Task: estimate the DFT (PBEsol) result for the band of the antisymmetric B-O stretch of OH bonded to B (one mode per cell) at the reacting site before the step B-O-H* + Hf(NMe2)4 → B-O-Hf(NMe2)3* + HNMe2 (earlier: BCl3 binds at O-H and loses Cl as HCl, then H2O replaces the grafted group's Cl with OH, releasing HCl (twice)) on hydroxylated (101) face of α-cristobalite SiO2 with 4.9 OH nm⁻² present as single silanols (cell covering 1.6 square nanometres) (remark: such values missed their lab check in r2SCAN+rVV10).
Answer: harmonic vibrational frequency 1349 cm⁻¹

Task: estimate the r2SCAN+rVV10 result for the band of the bend of GeH bonded to three Si (2 modes per cell) at the reacting site after the step H2O(g) → OH* + H* (at the two atoms of one dimer (bare Si and bare Ge)) on bare silicon (001) surface with a 2×1 reconstruction (cell covering 2.4 square nanometres) (remark: the product may have lower forms).
Answer: intensity-weighted average harmonic wavenumber 567 cm⁻¹ and vibrational wavenumber in the harmonic approximation with hydrogen exchanged for deuterium 404 cm⁻¹